We ran DFT (PBEsol) on Al4NbRu5 (P4/m) (+4.5% shear strain between [110] and [001]) and found that its mean distance to the nearest neighbour is 2.550 Å, its shortest distance from Al to its first shell of neighbours is 2.537 Å and its longest distance from Al to its first shell of neighbours is 2.670 Å.

We ran DFT (PBEsol) on TaAlSn2O6 (P4/mmm) and found that its calculated smallest direct gap is 1.135 eV.

We ran HSE06@PBE on SnMg2SiN4 (I-4) (-1.6% uniaxial deformation along [001]) and found that its calculated band gap is 3.22 eV.

When anti-CdI2-type CTa2 is calculated with DFT (PBEsol) (remark: without LO-TO splitting), the top optical phonon is 666 cm-1.